clean TiN (100) facet, tricarbonyl(trimethylenemethane)ruthenium adsorbed on a full inhibitor layer of (dimethylamino)dimethyl(octyl)silane (bound by SiMe2(nOct)(NMe2) → SiC12H28N* + ½ H2; 1.1 per nm²), less one molecule per cell,, A = 1.78 nm² per cell
functional: r²SCAN+rVV10
remark: its electronic state is in doubt
shortest distance from the molecule's O to the surface's Ti: 2.17 Å
shortest distance from the molecule's C to the surface's Ti: 2.12 Å
h(Ru) of the precursor above the uppermost heavy atom of the unperturbed layer: -1.7 Å
q_Bader of the adsorbed molecule: -1.23 e